Computed values

- MoPt3 [I4/mmm], (100) surface, 5.8 Å film: HSE06 (remark: doubtful) E_vac − EF 5.14 eV
- Ag5Cu6Al [Cm], neutral Ag monovacancy (V_Ag) (next to 5 Ag, 2 Al and 5 Cu), 36-atom cell: r²SCAN average outward breathing displacement of the defect's nearest neighbours -0.056 angstrom, max. displacement of host atoms 0.088 angstrom
- SrAg2Zn [R3m], neutral interstitial Ag (Ag_i), 32-atom cell, from the pure elements: HSE06 (remark: doubtful: it includes the strain energy of another functional's geometry) formation energy E_f 0.23 eV
- strontium arsenide (Sr3As2) [Immm], (010)-oriented surface, 11.9 Å film: TM IP 3.05 eV